amorphous In-Zn-O with In:Zn = 1:5, Zn atom (with a share of the trapped electrons; neighbours O at 1.97, 2.04 and 2.10 Å; nearest metal Zn at 2.58 Å; 1.64 Å from the defect) at an O vacancy with one H 2.2 Å away (charge -1; as H on metal; the missing O was bonded to 4 Zn; the metals nearest to the vacant site are Zn at 1.6 Å, Zn at 1.6 Å, Zn at 1.9 Å, Zn at 2.3 Å and Zn at 3.4 Å) by r²SCAN (remark: not checked against measurements; a learned potential made the glass; it may ionize in a larger cell; metals trap two of the electrons, and in HSE06 such forms are almost never as stable as charge +1; without the cell's charged background, about 0.2 eV higher per unit of positive charge; with the core hole its sign may differ) => Zn 1s BE shift (initial state only) vs. mean Zn BE of the defect-free film 0.59 eV, Zn 1s binding energy shift without final-state effects, relative to the same atom in the absence of the defect 0.94 eV
amorphous In-Zn-O with In:Zn = 1:3, Zn atom (bonded to 3 O; to 4 O without the defect; 2.61 Å from the defect) at an O vacancy holding one H (charge +1; as H on metal; the missing O was bonded to 3 In and 1 Zn; nearest metals In at 2.0 Å, In at 2.3 Å, Zn at 2.6 Å, In at 2.7 Å and In at 3.6 Å) by r²SCAN (remark: not checked against measurements; a learned potential made the glass; without the cell's charged background, about 0.2 eV higher per unit of positive charge; with the core hole its sign may differ) => Zn 1s BE shift (initial state only) vs. mean Zn BE of the defect-free film 0.73 eV, Zn 1s binding energy shift without final-state effects, relative to the same atom in the absence of the defect 0.53 eV
amorphous Ga-Zn oxide (Ga:Zn = 5:1), Zn atom (bonded to 4 O; to 5 O without the defect; 3.94 Å from the defect) at an O vacancy with one H 2.2 Å away (charge -1; as H on metal; the missing O was bonded to 2 Ga and 1 Zn; the metals nearest to the vacant site are Ga at 1.4 Å, Ga at 1.6 Å, Zn at 2.4 Å, Ga at 2.7 Å and Zn at 3.1 Å) by r²SCAN (remark: not checked against measurements; a learned potential made the glass; metals trap two of the electrons; without the cell's charged background, about 0.2 eV higher per unit of positive charge; with the core hole its sign may differ) => Zn 1s BE shift (initial state only) vs. mean Zn BE of the defect-free film -0.16 eV, Zn 1s binding energy shift without final-state effects, relative to the same atom in the absence of the defect -0.07 eV
a-InGaZnO (In:Ga:Zn = 1:3:2), Zn atom (bonded to 5 O; 3.44 Å from the defect) at an O vacancy holding one H (charge -1; as H on metal; the missing O was bonded to 2 Ga and 1 Zn; nearest metals Ga at 1.6 Å, Zn at 1.7 Å, Ga at 1.9 Å, Ga at 2.9 Å and Zn at 3.4 Å) by r²SCAN (remark: not checked against measurements; a learned potential made the glass; it may ionize in a larger cell; metals trap two of the electrons, and in HSE06 such forms are almost never as stable as charge +1; without the cell's charged background, about 0.2 eV higher per unit of positive charge; with the core hole its sign may differ) => Zn 1s BE shift (initial state only) vs. mean Zn BE of the defect-free film 0.04 eV, Zn 1s binding energy shift without final-state effects, relative to the same atom in the absence of the defect -0.11 eV
amorphous In-Ga-Zn oxide (In:Ga:Zn = 1:3:6), Zn atom (bonded to 4 O; 3.26 Å from the defect) at interstitial H (charge +1; as a hydroxyl; nearest metals Zn at 2.2 Å, Zn at 2.4 Å, Ga at 2.4 Å, In at 2.7 Å and Zn at 2.8 Å) by r²SCAN (remark: not checked against measurements; a learned potential made the glass; without the cell's charged background, about 0.2 eV higher per unit of positive charge; with the core hole its sign may differ) => Zn 1s BE shift (initial state only) vs. mean Zn BE of the defect-free film -0.03 eV, Zn 1s binding energy shift without final-state effects, relative to the same atom in the absence of the defect -0.01 eV
amorphous In-Zn-O with In:Zn = 1:2, Zn atom (bonded to 4 O; 3.83 Å from the defect) at interstitial H (charge -1; as a hydroxyl; nearest metals Zn at 2.4 Å, Zn at 2.5 Å, Zn at 2.5 Å, Zn at 2.5 Å and In at 3.1 Å) by r²SCAN (remark: not checked against measurements; a learned potential made the glass; it may ionize in a larger cell; metals trap two of the electrons, and in HSE06 such forms are almost never as stable as charge +1; includes a lasting rearrangement of the glass; without the cell's charged background, about 0.2 eV higher per unit of positive charge; with the core hole its sign may differ) => Zn 1s BE shift (initial state only) vs. mean Zn BE of the defect-free film 0.55 eV, Zn 1s binding energy shift without final-state effects, relative to the same atom in the absence of the defect 0.40 eV
amorphous In-Ga-Zn oxide (In:Ga:Zn = 2:1:3), Zn atom (bonded to 5 O; 3.70 Å from the defect) at interstitial H (charge +1; as a hydroxyl; nearest metals Ga at 2.4 Å, In at 2.5 Å, Zn at 2.6 Å, Zn at 2.7 Å and In at 3.2 Å) by r²SCAN (remark: not checked against measurements; a learned potential made the glass; includes a lasting rearrangement of the glass; without the cell's charged background, about 0.2 eV higher per unit of positive charge; with the core hole its sign may differ) => Zn 1s BE shift (initial state only) vs. mean Zn BE of the defect-free film -0.07 eV, Zn 1s binding energy shift without final-state effects, relative to the same atom in the absence of the defect 0.17 eV
amorphous InGaZnO4 (cooled at 3 K/ps), Zn atom (bonded to 4 O; 2.49 Å from the defect) at interstitial H (charge +1; as a hydroxyl; nearest metals Ga at 2.4 Å, Zn at 2.5 Å, In at 2.6 Å, In at 3.1 Å and Zn at 3.1 Å) by r²SCAN (remark: not checked against measurements; a learned potential made the glass; without the cell's charged background, about 0.2 eV higher per unit of positive charge; with the core hole its sign may differ) => Zn 1s BE shift (initial state only) vs. mean Zn BE of the defect-free film 0.48 eV, Zn 1s binding energy shift without final-state effects, relative to the same atom in the absence of the defect 0.22 eV
amorphous Ga-Zn-O with Ga:Zn = 1:1, Zn atom (bonded to 4 O; 2.78 Å from the defect) at an O vacancy (charge 0; the missing O was bonded to 2 Ga and 1 Zn; nearest metals Ga at 1.2 Å, Ga at 1.6 Å, Zn at 2.1 Å, Zn at 2.8 Å and Ga at 3.2 Å) by r²SCAN (remark: not checked against measurements; a learned potential made the glass; with the core hole its sign may differ) => Zn 1s BE shift (initial state only) vs. mean Zn BE of the defect-free film 0.57 eV, Zn 1s binding energy shift without final-state effects, relative to the same atom in the absence of the defect 0.14 eV
amorphous Ga-Zn-O with Ga:Zn = 1:2, Zn atom (bonded to 5 O; 3.54 Å from the defect) at an O vacancy holding one H (charge -1; as H on metal; the missing O was bonded to 1 Ga and 2 Zn; nearest metals Zn at 1.3 Å, Zn at 2.0 Å, Ga at 2.7 Å, Ga at 3.2 Å and Ga at 3.4 Å) by r²SCAN (remark: not checked against measurements; a learned potential made the glass; metals trap two of the electrons, and in HSE06 such forms are almost never as stable as charge +1; without the cell's charged background, about 0.2 eV higher per unit of positive charge; with the core hole its sign may differ) => Zn 1s BE shift (initial state only) vs. mean Zn BE of the defect-free film -0.13 eV, Zn 1s binding energy shift without final-state effects, relative to the same atom in the absence of the defect 0.00 eV
amorphous In-Zn oxide (In:Zn = 5:1), Zn atom (bonded to 4 O; 3.16 Å from the defect) at interstitial H (charge -1; as H on metal; nearest metals Zn at 1.7 Å, In at 2.0 Å, Zn at 2.5 Å, Zn at 3.2 Å and In at 3.3 Å) by r²SCAN (remark: not checked against measurements; a learned potential made the glass; usually not the lowest form at this charge; without the cell's charged background, about 0.2 eV higher per unit of positive charge; with the core hole its sign may differ) => Zn 1s BE shift (initial state only) vs. mean Zn BE of the defect-free film -0.09 eV, Zn 1s binding energy shift without final-state effects, relative to the same atom in the absence of the defect -0.09 eV
amorphous In-Ga-Zn oxide (In:Ga:Zn = 10:1:1), Zn atom (neighbours O at 1.81, 1.88 and 1.98 Å; nearest metal In at 2.94 Å; 2.48 Å from the defect) at an O vacancy (charge +2; the missing O was bonded to 2 In and 1 Zn; nearest metals In at 2.4 Å, Zn at 2.5 Å, In at 2.6 Å, In at 3.3 Å and In at 3.6 Å) by r²SCAN (remark: not checked against measurements; a learned potential made the glass; the structure isn't a minimum in HSE06; includes a lasting rearrangement of the glass; without the cell's charged background, about 0.2 eV higher per unit of positive charge; with the core hole its sign may differ) => Zn 1s BE shift (initial state only) vs. mean Zn BE of the defect-free film 0.85 eV, Zn 1s binding energy shift without final-state effects, relative to the same atom in the absence of the defect 1.21 eV
a-InGaZnO (In:Ga:Zn = 1:1:4), Zn atom (bonded to 4 O; 3.07 Å from the defect) at interstitial H (charge -1; as H on metal; nearest metals Zn at 1.6 Å, Ga at 2.2 Å, Ga at 2.6 Å, Ga at 3.0 Å and Zn at 3.1 Å) by r²SCAN (remark: not checked against measurements; a learned potential made the glass; usually not the lowest form at this charge; includes a lasting rearrangement of the glass; without the cell's charged background, about 0.2 eV higher per unit of positive charge; with the core hole its sign may differ) => Zn 1s BE shift (initial state only) vs. mean Zn BE of the defect-free film -0.10 eV, Zn 1s binding energy shift without final-state effects, relative to the same atom in the absence of the defect -0.25 eV
amorphous In-Ga-Zn oxide (In:Ga:Zn = 1:4:1), Zn atom (neighbours O at 1.88, 1.97, 2.01 and 2.09 Å; nearest metal Zn at 2.83 Å), defect-free, quenched sample 4 by r²SCAN (remark: not checked against measurements; a learned potential made the glass) => Zn 1s BE shift (initial state only) vs. mean Zn BE of the defect-free film -0.08 eV
amorphous In-Ga-Zn oxide (In:Ga:Zn = 3:2:1), Zn atom (bonded to 4 O; 3.57 Å from the defect) at interstitial H (charge -1; as H on metal; nearest metals In at 1.8 Å, In at 2.2 Å, Ga at 3.0 Å, Zn at 3.6 Å and In at 3.7 Å) by r²SCAN (remark: not checked against measurements; a learned potential made the glass; usually not the lowest form at this charge; includes a lasting rearrangement of the glass; without the cell's charged background, about 0.2 eV higher per unit of positive charge; with the core hole its sign may differ) => Zn 1s BE shift (initial state only) vs. mean Zn BE of the defect-free film -0.15 eV, Zn 1s binding energy shift without final-state effects, relative to the same atom in the absence of the defect 0.24 eV
amorphous In-Ga-Zn oxide (In:Ga:Zn = 2:1:2), Zn atom (bonded to 4 O; to 5 O without the defect; 3.11 Å from the defect) at interstitial H (charge -1; as a hydroxyl; nearest metals Ga at 2.3 Å, Zn at 2.4 Å, In at 2.9 Å, Zn at 3.1 Å and In at 3.3 Å) by r²SCAN (remark: not checked against measurements; a learned potential made the glass; the structure isn't a minimum in HSE06; metals trap two of the electrons, and in HSE06 such forms are almost never as stable as charge +1; includes a lasting rearrangement of the glass; without the cell's charged background, about 0.2 eV higher per unit of positive charge; with the core hole its sign may differ) => Zn 1s BE shift (initial state only) vs. mean Zn BE of the defect-free film 0.15 eV, Zn 1s binding energy shift without final-state effects, relative to the same atom in the absence of the defect 0.37 eV